{"formula": "monoclinic RbFeSe2", "sg": "#15", "xc": "HSE06", "electronic permittivity": 5.11, "refractive index": 2.26, "birefringence": 0.514, "reflectance below the gap": 0.149, "electronic polarisability [Å³ per formula unit]": 16.0}
{"formula": "Ca2MgFe(CO3)4", "sg": "P-1", "xc": "HSE06", "electronic permittivity": 2.71, "refractive index": 1.65, "birefringence": 0.184, "reflectance below the gap": 0.060, "electronic polarisability [Å³ per formula unit]": 18.8}
{"formula": "zinc-blende aluminum antimonide", "xc": "HSE06", "electronic permittivity": 9.95, "refractive index": 3.15, "birefringence": 0.000, "reflectance below the gap": 0.269, "electronic polarisability [Å³ per formula unit]": 10.4, "expt.": "electronic permittivity 10.2 (cubic), refractive index 3.18"}
{"formula": "orthorhombic Sc2TiO5", "sg": "#36", "xc": "r2SCAN", "electronic permittivity": 4.40, "ionic permittivity": 14.3, "refractive index": 2.10, "birefringence": 0.037, "reflectance below the gap": 0.125, "electronic polarisability [Å³ per formula unit]": 12.7}